Calculated properties

Formula, Symmetry, System, Method, Lowest optical phonon frequency at Γ (imaginary shown as negative) [1/cm]
Hg3PbSe3Te, Cm, -, PBEsol, 22.21
HI2K, I4/mcm, "+3% biaxial strain parallel to (001), zero out-of-plane strain", PET-OMat-S (machine-learned potential), 29.66